Q: What does r2SCAN+rVV10 give for Nb2Sc4BaTe4 (P4/mmm, no. 123)?
A: The formation energy is -0.9 eV per atom.

Task: estimate the DFT-r2SCAN result for Hf18Si19 (Pmmn).
Answer: formation energy -0.8 eV per atom

Task: estimate the DFT-r2SCAN result for Ni2CuSi (P4/mmm).
Answer: formation energy -0.3 eV per atom

Task: estimate the DFT-r2SCAN result for Ta3HfIn3Ba5O18 (P2/m, no. 10).
Answer: formation energy -3.0 eV per atom